Computed values

1. the gas-phase protolysis MoF5 + HN(CH3)2 → Mo(N(CH3)2)F4 + HF: ωB97X-D3(BJ) reaction entropy at 298 K and 1 bar -37.7 J/(mol K), zero-point contribution to the reaction enthalpy -5.7 kJ/mol
2. gas-phase reaction Hf(CH3O)(MeCp)2(CH3) + cyclo[OSiH2OSiH2OSiH2] → Hf(OSiH2OSiH2OSiH2(cyclo[C(CH3)CHCHCHCH]))(CH3O)(MeCp)(CH3), second reactant: a molecular model of a siloxane ring of three Si; surface modeled: silica: ωB97X-D3(BJ) reaction entropy at 298 K and 1 bar -150.1 J/(mol K), zero-point contribution to the reaction enthalpy -3.0 kJ/mol
3. gas-phase reaction MoCp2 + cyclo[NHSiH2NHSiH2] → MoH(cyclo[NSiH2NHSiH2])Cp2, second reactant: a molecular model of a silazane ring of two Si; surface modeled: silicon nitride: ωB97X-D3(BJ) (remark: a structure keeps a stray imaginary mode) reaction entropy at 298 K and 1 bar -186.5 J/(mol K), zero-point contribution to the reaction enthalpy 6.0 kJ/mol
4. gas-phase oxidative addition Mo(EtCp)2 + CH4 → MoH(EtCp)2(CH3): ωB97X-D3(BJ) reaction entropy at 298 K and 1 bar -170.6 J/(mol K), zero-point contribution to the reaction enthalpy 10.0 kJ/mol
5. gas-phase reaction LaCp2(OiPr) → LaCp2 + OiPr: PBE0-D3(BJ) (remark: not checked against measurements) reaction entropy at 298 K and 1 bar 170 J/(mol K)
6. gas-phase addition reaction of WOF₄ with BCl₃ giving W(BCl₂O)ClF₄: ωB97X-D3(BJ) reaction entropy at 298 K and 1 bar -147.8 J/(mol K), zero-point contribution to the reaction enthalpy 4.8 kJ/mol
7. the gas-phase ligand exchange Cu(iPr-amd) + Al(C2H5)3 → Cu(C2H5) + Al(iPr-amd)(C2H5)2, iPr-amd: N,N'-diisopropylacetamidinate: ωB97X-D3(BJ) reaction entropy at 298 K and 1 bar -18.1 J/(mol K), zero-point contribution to the reaction enthalpy 5.3 kJ/mol
8. InCl₃ + CH₃CH(CH₃)OH → In(CH₃CH(CH₃)O)Cl₂ + HCl (protonolysis, gas phase): ωB97X-D3(BJ) reaction entropy at 298 K and 1 bar -25.9 J/(mol K), zero-point contribution to the reaction enthalpy -11.2 kJ/mol
9. protonolysis reaction Pt(NH₂)F₅(g) + NH₃(g) → Pt(NH₂)₂F₄(g) + HF(g): ωB97X-D3(BJ) (remark: spin-contaminated; a species has a lower, rearranged form) reaction entropy at 298 K and 1 bar -12.2 J/(mol K), zero-point contribution to the reaction enthalpy -5.5 kJ/mol
10. gas-phase protolysis Ru(CH3)Cp(CO)2 + N2H4 → Ru(NH2NH)(CH3)(CO)2 + CpH: ωB97X-D3(BJ) reaction entropy at 298 K and 1 bar 20.8 J/(mol K), zero-point contribution to the reaction enthalpy -4.1 kJ/mol
11. protonolysis reaction TiCl₄(g) + CH₃SH(g) → Ti(CH₃S)Cl₃(g) + HCl(g): ωB97X-D3(BJ) reaction entropy at 298 K and 1 bar 2.5 J/(mol K), zero-point contribution to the reaction enthalpy -4.8 kJ/mol
12. the gas-phase ligand exchange PtCl2(CO)2 + SiF4 → PtClF(CO)2 + SiClF3: ωB97X-D3(BJ) reaction entropy at 298 K and 1 bar 19.4 J/(mol K), zero-point contribution to the reaction enthalpy -1.0 kJ/mol
13. the gas-phase reaction Mo(MeCp)(CO)(NO) + SiF(OH)(OSiH3)2 → MoH(OSiF(OSiH3)2)(MeCp)(CO)(NO), second reactant: a molecular model of a silanol beside a fluoride; surface modeled: silica: ωB97X-D3(BJ) (remark: the path may end in a higher isomer of the product) reaction entropy at 298 K and 1 bar -228.2 J/(mol K), zero-point contribution to the reaction enthalpy 1.0 kJ/mol
14. gas-phase Zr(N(CH₃)₂)4 + CH₃OH → Zr(N(CH₃)₂)3(CH₃O) + HN(CH₃)₂: ωB97X-D3(BJ) reaction entropy at 298 K and 1 bar 16.3 J/(mol K), zero-point contribution to the reaction enthalpy 3.5 kJ/mol
15. MoF₅ + CH₃CH(CH₃)OH → Mo(CH₃CH(CH₃)O)F₄ + HF (protonolysis, gas phase): ωB97X-D3(BJ) reaction entropy at 298 K and 1 bar -35.1 J/(mol K), zero-point contribution to the reaction enthalpy -5.4 kJ/mol
16. the gas-phase ligand exchange TaH2Br3 + AlH3 → TaH3Br2 + AlH2Br: ωB97X-D3(BJ) reaction entropy at 298 K and 1 bar 27.2 J/(mol K), zero-point contribution to the reaction enthalpy 1.6 kJ/mol
17. gas-phase addition reaction of RuOF₄ with N₂H₄ giving Ru(NH₂NH)(OH)F₄: ωB97X-D3(BJ) (remark: spin-contaminated) reaction entropy at 298 K and 1 bar -138.7 J/(mol K), zero-point contribution to the reaction enthalpy -1.0 kJ/mol
18. protonolysis reaction Si(OCH₃)₄(g) + HCl(g) → SiCl(OCH₃)₃(g) + CH₃OH(g): ωB97X-D3(BJ) reaction entropy at 298 K and 1 bar 19.5 J/(mol K), zero-point contribution to the reaction enthalpy 9.5 kJ/mol
19. gas-phase protolysis ScCp2Cl + N2H4 → Sc(NH2NH)CpCl + CpH: ωB97X-D3(BJ) reaction entropy at 298 K and 1 bar 15.9 J/(mol K), zero-point contribution to the reaction enthalpy -6.5 kJ/mol